formula, symmetry, case, method, remark, softest optical mode frequency at q = 0 (negative if unstable) [cm^-1]
BiAlSb2 (bismuth aluminum antimonide), "P-4m2, No. 115", -, DFT (PBEsol), -, 33.26
Te2MoO9, "Cmmm, No. 65", -, SevenNet-l3i5 (machine-learned potential), -, -268.4
rock-salt ZrN, Fm-3m, +0.8% biaxial strain in the (001) plane, DFT (PBEsol), -, 477.9
KCdSb (potassium cadmium antimonide), "P4/nmm, No. 129", "(001) biaxial strain, ε = -2%", DFT-LDA, "doubtful: the k-mesh, or the interpolation on it, may be too coarse", 27.48